Simulation summary

*CH₃OH → *CH₃O + *H on CO*-precovered Rh(211), 9.4 CO* nm⁻², 1.07 nm² cell; r2SCAN+rVV10//rev-vdW-DF2 (remark: the same calculation in rev-vdW-DF2 missed its lab check on clean surfaces' barriers; the layer rearranges into a higher form than its reference, and a lower one may exist; any barrier to entering the layer is left out; the slab's lower magnetic state isn't used); transition-state energy relative to the gas-phase reactant -0.01 eV